Crystal & System & Theory & d$_{min}$(F-Cu) [Å] & Fluorine solute charge by Bader partitioning [e] & Additional expansion perpendicular to the boundary plane vs. the clean boundary [Å] \\
\hline
F-doped Σ9 (221)[1$\bar{1}$0] symmetric tilt grain boundary in fcc Cu & substitutional solute on the Cu site, 1.3 atoms nm⁻² & r2SCAN & 2.03 & -0.76 & 0.00 \\